First-principles data

Within TPSS, BaPdAuGa in R3m (remark: doubtful: it includes the strain energy of another functional's geometry) is found to have an E$_{f}$ of -0.59 eV atom⁻¹.